crystal; symmetry; system; functional; remark; result
strontium copper oxide SrCu₂O₃; Cmmm, No. 65; ε_biax = -1% in the (001) plane; PBE; -; d_max from Cu to its first coordination shell 1.971 Å
CsCl-type SiRu; Pm-3m; +1.6% biaxial strain in the (001) plane, other dimensions held; PBEsol; -; "mean distance to the closest neighbouring atom 2.546 Å; shortest Ru–neighbor distance in the first coordination shell 2.546 Å; d_max from Ru to its first coordination shell 2.546 Å"
HfSnO4; Pmma; -4.5% biaxial strain in the (100) plane, other dimensions held; PET-MAD-S 1.6 (machine-learned potential); -; "strain energy per atom 79.30 meV/atom; mean in-plane stress (negative in compression) -15.11 GPa"
lithium lanthanum bromide LiLaBr₄; R3̄m, No. 166; -; PBE+D3(BJ); -; minimum optical phonon frequency ω_min at the Γ point (imaginary modes negative) -145.5 1/cm
Ga₅AlP₄As₂; P3m1, No. 156; +1.6% [112̄0] uniaxial strain; WC; doubtful: the result may have an error that comes from the set-up or the analysis; electron band mass 0.23 m₀
1T-platinum ditelluride; -; +1% [0001] uniaxial strain; r²SCAN+D3(BJ); -; minimum optical phonon frequency ω_min at the Γ point (imaginary modes negative) 106.6 1/cm
yttrium tritelluride; Cmcm, No. 63; [010], [001] shear strain component = +3%; LDA; -; theoretical band gap Eg 0.00 eV
KAg2NbS4; I-42m; -; PBE; -; minimum optical phonon frequency ω_min at the Γ point (imaginary modes negative) 29.12 1/cm